First-principles data

CoAg (R-3m), (11-20) surface, 8.1 Å film by GGA-PBE → γ$_{surf}$ 1.0 J m-2
B2 CoFe, (110) face, 5.9-Å-thick slab by GGA-PBEsol → γ$_{surf}$ 2.6 J m-2
AlBN2 (P3m1), (11-20) surface, 7.1 Å film by GGA-PBEsol → γ$_{surf}$ 1.2 J m-2
B11 TiCu, (001) face, 5.8-Å-thick slab by GGA-PBEsol → γ$_{surf}$ 2.9 J m-2
vacancy-ordered double perovskite caesium hexachloroplumbate(IV) (Fm$\bar{3}$m), (110) face, 7.7-Å-thick slab by GGA-PBEsol (remark: doubtful: it includes the strain energy of another functional's geometry) → γ$_{surf}$ 0.1 J m-2
Cd$_{2}$PCl (R3m), (11$\bar{2}$0) face, 4.3-Å-thick slab by r²SCAN → γ$_{surf}$ 0.2 J m-2
KSbS$_{2}$ (C2/c), (001) face, 5.9-Å-thick slab by MACE-MPA-0 (machine-learned potential) → γ$_{surf}$ 0.1 J m-2
BaIn4 (I4/mmm), (100) surface, 4.9 Å film by GGA-PBEsol → γ$_{surf}$ 0.6 J m-2